orthorhombic Si2CO6 (C222) | r2SCAN meta-GGA (remark: doubtful: it includes the strain energy of another functional's geometry) | mixing enthalpy with respect to P6222 SiO2 and P6222 CO2 -10.68 meV per atom